{"formula": "monoclinic K2Pd2UTe4", "sg": "C2/m", "xc": "r2SCAN+rVV10", "average Bader volume per K atom [Å3]": 21.8, "average Bader volume per Pd atom [Å3]": 21.2, "average Bader volume per U atom [Å3]": 21.8, "average Bader volume per Te atom [Å3]": 39.7}
{"formula": "trigonal Bi4GeS7", "sg": "P-3m1", "xc": "r2SCAN+rVV10", "average Bader volume per Bi atom [Å3]": 22.2, "average Bader volume per Ge atom [Å3]": 17.1, "average Bader volume per S atom [Å3]": 27.8}
{"formula": "orthorhombic CsRb2MgF5", "sg": "Immm", "xc": "r2SCAN", "average Bader volume per Cs atom [Å3]": 33.7, "average Bader volume per Rb atom [Å3]": 25.3, "average Bader volume per Mg atom [Å3]": 4.6, "average Bader volume per F atom [Å3]": 15.5}
{"formula": "rhombohedral CaRuPd2Ga4", "sg": "R-3m", "xc": "r2SCAN", "average Bader volume per Ca atom [Å3]": 15.0, "average Bader volume per Ru atom [Å3]": 16.6, "average Bader volume per Pd atom [Å3]": 20.5, "average Bader volume per Ga atom [Å3]": 16.5}
{"formula": "monoclinic Rb2LiVCl6", "sg": "C2/m", "xc": "r2SCAN+U", "average Bader volume per Rb atom [Å3]": 27.9, "average Bader volume per Li atom [Å3]": 3.6, "average Bader volume per V atom [Å3]": 9.2, "average Bader volume per Cl atom [Å3]": 30.5}
{"formula": "Cs2RbTl3Br6", "sg": "C2/m", "xc": "r2SCAN+rVV10", "average Bader volume per Cs atom [Å3]": 39.6, "average Bader volume per Rb atom [Å3]": 29.9, "average Bader volume per Tl atom [Å3]": 34.3, "average Bader volume per Br atom [Å3]": 43.8}
{"formula": "tetragonal YZrP", "sg": "I4/mmm", "xc": "r2SCAN", "average Bader volume per Y atom [Å3]": 17.2, "average Bader volume per Zr atom [Å3]": 17.8, "average Bader volume per P atom [Å3]": 27.8}
{"formula": "orthorhombic Sr2InAl", "sg": "Amm2", "xc": "r2SCAN", "average Bader volume per Sr atom [Å3]": 23.7, "average Bader volume per In atom [Å3]": 47.9, "average Bader volume per Al atom [Å3]": 41.8}
{"formula": "Li2WBr6", "sg": "R-3", "xc": "r2SCAN+U+rVV10", "average Bader volume per Li atom [Å3]": 3.8, "average Bader volume per W atom [Å3]": 14.4, "average Bader volume per Br atom [Å3]": 34.8}
{"formula": "hexagonal La3AgAl3Sn2", "sg": "P-62m", "xc": "r2SCAN", "average Bader volume per La atom [Å3]": 24.1, "average Bader volume per Ag atom [Å3]": 26.4, "average Bader volume per Al atom [Å3]": 20.9, "average Bader volume per Sn atom [Å3]": 34.6}
{"formula": "Gd2CCl", "sg": "R-3m", "xc": "r2SCAN", "average Bader volume per Gd atom [Å3]": 18.0, "average Bader volume per C atom [Å3]": 18.9, "average Bader volume per Cl atom [Å3]": 26.2}
{"formula": "orthorhombic SrCa2HgF8", "sg": "Pmmm", "xc": "r2SCAN", "average Bader volume per Sr atom [Å3]": 15.8, "average Bader volume per Ca atom [Å3]": 11.6, "average Bader volume per Hg atom [Å3]": 17.4, "average Bader volume per F atom [Å3]": 14.4}
{"formula": "cubic Fe2Pt6B", "sg": "Fm-3m", "xc": "r2SCAN", "average Bader volume per Fe atom [Å3]": 10.5, "average Bader volume per Pt atom [Å3]": 17.2, "average Bader volume per B atom [Å3]": 4.5}
{"formula": "monoclinic C4H6CuN8", "sg": "P21/c", "xc": "r2SCAN+rVV10", "average Bader volume per Cu atom [Å3]": 9.8, "average Bader volume per C atom [Å3]": 7.2, "average Bader volume per N atom [Å3]": 17.8, "average Bader volume per H atom [Å3]": 3.3}
{"formula": "tetragonal HfZr2Zn", "sg": "P4/mmm", "xc": "r2SCAN", "average Bader volume per Hf atom [Å3]": 22.5, "average Bader volume per Zr atom [Å3]": 19.8, "average Bader volume per Zn atom [Å3]": 21.1}
{"formula": "triclinic C19H15NO4", "sg": "P-1", "xc": "r2SCAN+rVV10", "average Bader volume per C atom [Å3]": 9.2, "average Bader volume per H atom [Å3]": 6.0, "average Bader volume per O atom [Å3]": 17.2, "average Bader volume per N atom [Å3]": 11.2}
{"formula": "CsHoMnCl6", "sg": "P312", "xc": "r2SCAN+U+rVV10", "average Bader volume per Cs atom [Å3]": 39.1, "average Bader volume per Ho atom [Å3]": 14.6, "average Bader volume per Mn atom [Å3]": 11.3, "average Bader volume per Cl atom [Å3]": 33.5}
{"formula": "TiNiB4", "sg": "P6/mmm", "xc": "r2SCAN", "average Bader volume per Ti atom [Å3]": 8.0, "average Bader volume per Ni atom [Å3]": 8.8, "average Bader volume per B atom [Å3]": 7.7}
{"formula": "orthorhombic TbCoGe", "sg": "Pnma", "xc": "r2SCAN", "average Bader volume per Tb atom [Å3]": 16.8, "average Bader volume per Co atom [Å3]": 15.6, "average Bader volume per Ge atom [Å3]": 21.0}
{"formula": "tetragonal AuGa2Te4", "sg": "P-42m", "xc": "r2SCAN+rVV10", "average Bader volume per Au atom [Å3]": 28.4, "average Bader volume per Ga atom [Å3]": 17.9, "average Bader volume per Te atom [Å3]": 37.0}
{"formula": "tetragonal Y4RuZn3", "sg": "P4/mmm", "xc": "r2SCAN", "average Bader volume per Y atom [Å3]": 16.7, "average Bader volume per Ru atom [Å3]": 28.0, "average Bader volume per Zn atom [Å3]": 26.7}
{"formula": "orthorhombic Sc3VO7", "sg": "C2221", "xc": "r2SCAN", "average Bader volume per Sc atom [Å3]": 8.6, "average Bader volume per V atom [Å3]": 6.0, "average Bader volume per O atom [Å3]": 12.6}
{"formula": "NiTiVS4", "sg": "Cm", "xc": "r2SCAN", "average Bader volume per Ni atom [Å3]": 10.2, "average Bader volume per Ti atom [Å3]": 8.9, "average Bader volume per V atom [Å3]": 9.7, "average Bader volume per S atom [Å3]": 21.4}
{"formula": "CeHgV2O8", "sg": "I-4m2", "xc": "r2SCAN", "average Bader volume per Ce atom [Å3]": 15.1, "average Bader volume per Hg atom [Å3]": 16.6, "average Bader volume per V atom [Å3]": 7.5, "average Bader volume per O atom [Å3]": 14.8}